Calculated properties

GGA-PBE predicts that a neutral indium-site vacancy in Ag$_{6}$InSn (P4/mmm) (32-atom host supercell) (remark: doubtful) has a mean density of states in a window of roughly ±0.4 eV centred on E$_{F}$ of 0.275 states/eV per atom.
RPBE predicts that Ga$_{3}$AlAs$_{2}$N$_{2}$ (Pm) has a mean density of states in a window of roughly ±0.4 eV centred on E$_{F}$ of 0.060 states/eV per atom.
GGA-PBE predicts that a neutral Sb-on-Ni antisite in La2NiZnSb4 (P-4m2) (32-atom cell) has a mean density of states in a window of roughly ±0.4 eV centred on E$_{F}$ of 0.403 states/eV per atom.
GGA-PBEsol gives Nb2AlC MAX phase (P63/mmc) a mean density of states in a window of roughly ±0.4 eV centred on E$_{F}$ of 0.357 states/eV per atom.
r²SCAN gives a gold atom occupying a palladium lattice site in Co$_{2}$Pd (P$\bar{6}$m2) (25% Au doping) a mean density of states in a window of roughly ±0.4 eV centred on E$_{F}$ of 0.804 states/eV per atom, a spin polarization near the Fermi level of -68.34 %, a total spin magnetic moment of the cell of 16.39 μB and a highest spin moment of any atom of 2.188 μB.
r²SCAN gives ordered TiTe$_{0.25}$S$_{0.75}$ (P$\bar{6}$m2) a mean density of states in a window of roughly ±0.4 eV centred on E$_{F}$ of 0.683 states/eV per atom.
PBE+D3(BJ) predicts that TaNbW$_{2}$SSe$_{7}$ (Pm) has a mean density of states in a window of roughly ±0.4 eV centred on E$_{F}$ of 0.374 states/eV per atom and a mixing enthalpy with respect to Pm Nb$_{2}$W$_{2}$SSe$_{7}$ and Pm Ta$_{2}$W$_{2}$SSe$_{7}$ of -0.385 meV/atom.
r²SCAN+rVV10 predicts that Pt$_{2}$Pd$_{2}$GeSi (Pmmm) has a mean density of states in a window of roughly ±0.4 eV centred on E$_{F}$ of 0.310 states/eV per atom.
r²SCAN+rVV10 predicts that Ni$_{3}$Au$_{2}$Cd$_{3}$ (Pmmm) has a mean density of states in a window of roughly ±0.4 eV centred on E$_{F}$ of 0.563 states/eV per atom.
GGA-PBEsol predicts that SiC (Pmma) has a mean density of states in a window of roughly ±0.4 eV centred on E$_{F}$ of 0.151 states/eV per atom.
GGA-PBE gives Ni$_{2}$B (I4/mcm) a mean density of states in a window of roughly ±0.4 eV centred on E$_{F}$ of 0.634 states/eV per atom.
PBE+D3(BJ) predicts that an antimony atom occupying a tin lattice site (site 2 of 2) in MoReSn$_{2}$S$_{8}$ (Pmm2) (substituted fraction x = 1/4) has a mean density of states in a window of roughly ±0.4 eV centred on E$_{F}$ of 0.343 states/eV per atom.
GGA-PBEsol predicts that a tin atom occupying a titanium lattice site in Hf$_{2}$ZrTi$_{2}$N$_{5}$ (C2/m) (substituted fraction x = 1/6) has a mean density of states in a window of roughly ±0.4 eV centred on E$_{F}$ of 0.339 states/eV per atom.
SCAN gives Ti3Hf2C2N3 (I4/mmm) a mean density of states in a window of roughly ±0.4 eV centred on E$_{F}$ of 0.332 states/eV per atom.
r²SCAN predicts that Fe$_{2}$Co$_{2}$PtNi$_{7}$ (Pmm2) has a mean density of states in a window of roughly ±0.4 eV centred on E$_{F}$ of 0.751 states/eV per atom, a spin polarization near the Fermi level of -59.69 % and a highest spin moment of any atom of 3.110 μB.
GGA-PBEsol gives Si$_{3}$C (P3m1) a mean density of states in a window of roughly ±0.4 eV centred on E$_{F}$ of 0.239 states/eV per atom.
GGA-PBEsol predicts that a neutral molybdenum-site vacancy in W$_{2}$MoN$_{3}$ (P$\bar{6}$m2) (biaxially strained by +2% in the (0001) plane, cell of 24 atoms) has a mean density of states in a window of roughly ±0.4 eV centred on E$_{F}$ of 0.459 states/eV per atom.
PBE+D3(BJ) predicts that a neutral silicon vacancy in beta-tin Si (32-atom host supercell) has a mean density of states in a window of roughly ±0.4 eV centred on E$_{F}$ of 0.345 states/eV per atom.
r²SCAN+SOC gives a neutral N vacancy in HfZrCN (P4/mmm) (32-atom cell) a mean density of states in a window of roughly ±0.4 eV centred on E$_{F}$ of 0.232 states/eV per atom.
revPBE predicts that NbSi2C3 (P3m1) has a mean density of states in a window of roughly ±0.4 eV centred on E$_{F}$ of 0.367 states/eV per atom.
r²SCAN predicts that Ba$_{4}$Sn$_{2}$TiNbO$_{12}$ (I4/mmm) has a mean density of states in a window of roughly ±0.4 eV centred on E$_{F}$ of 0.106 states/eV per atom.
GGA-PBEsol gives Zr$_{3}$InCN$_{3}$ (P4/mmm) (remark: doubtful) a mean density of states in a window of roughly ±0.4 eV centred on E$_{F}$ of 0.218 states/eV per atom.
r²SCAN gives monoclinic BaBiO3 (C2/m) a mean density of states in a window of roughly ±0.4 eV centred on E$_{F}$ of 0.062 states/eV per atom.
r²SCAN+D3(BJ) predicts that a tin atom occupying an antimony lattice site in Mg$_{6}$GaSb (Pmm2) (substituted fraction x = 1/4) has a mean density of states in a window of roughly ±0.4 eV centred on E$_{F}$ of 0.412 states/eV per atom.
r²SCAN predicts that Mn substituting for Ni (site 2 of 2) in ThNi (Pnma) (1 in 16) has a mean density of states in a window of roughly ±0.4 eV centred on E$_{F}$ of 0.836 states/eV per atom.
GGA-PBEsol predicts that NiIr (P4/mmm) has a mean density of states in a window of roughly ±0.4 eV centred on E$_{F}$ of 1.331 states/eV per atom, a direction-averaged Drude plasma frequency of 7.265 eV, an in-plane Drude plasma frequency of 7.505 eV, an intraband plasma energy for polarisation parallel to the c axis of 6.758 eV, a product of resistivity and electron mean free path, averaged over directions of 4.864 10⁻¹⁶ Ω m² and a basal-plane resistivity scaling figure of merit (ρ$_{0λ}$) of 4.681 10⁻¹⁶ Ω m².
GGA-PBEsol predicts that Nb$_{2}$MoSi$_{6}$ (C222) has a mean density of states in a window of roughly ±0.4 eV centred on E$_{F}$ of 0.325 states/eV per atom.
GGA-PBEsol predicts that a neutral Ta interstitial in TaNbC (P3m1) (27-atom cell) has a mean density of states in a window of roughly ±0.4 eV centred on E$_{F}$ of 0.405 states/eV per atom.
RPBE gives W a mean density of states in a window of roughly ±0.4 eV centred on E$_{F}$ of 0.480 states/eV per atom.
r²SCAN predicts that ordered Hf$_{0.2}$Ti$_{0.8}$N (R$\bar{3}$m) has a mean density of states in a window of roughly ±0.4 eV centred on E$_{F}$ of 0.394 states/eV per atom.
GGA-PBE gives a neutral aluminum-site vacancy in NiAs-type AlAs (P6$_{3}$/mmc) (72-atom host supercell) (remark: doubtful) a mean density of states in a window of roughly ±0.4 eV centred on E$_{F}$ of 0.283 states/eV per atom.
GGA-PBE predicts that LaPd$_{2}$Ge$_{2}$ (Fmmm) (at a (110) biaxial strain of +1.6%, indices referred to the ordered structure's axes) has a mean density of states in a window of roughly ±0.4 eV centred on E$_{F}$ of 0.608 states/eV per atom.